Simulation summary

## Ti$_4$S$_4$TeSe$_3$ in P3m1, sheet, 2-layer-thick film
r2SCAN+D3(BJ)-ATM+SOC results
vacuum work function: 5.49 eV

## FeRuTaSc(110) surface in P4mm, 4.4-Å-thick slab
GGA-PBEsol results
surface energy per unit area: 2.36 J/m^2

## InMo$_3$Se$_3$(0001) surface in P6$_3$/m, 11.2-Å-thick slab
MACE-MPA-0 (machine-learned potential) results
surface energy per unit area: 0.74 J/m^2

## Sn2Ge2S4Te3Se, sheet
GGA-PBE results
⟨d$_{NN}$⟩: 2.604 Å
vertical distance between the top and bottom atoms: 3.662 Å
cell length a: 3.692 Å
unit-cell parameter b: 13.14 Å
mean Se–neighbor distance (3 nearest neighbors): 2.719 Å
mean Te–neighbor distance (3 nearest neighbors): 2.841 Å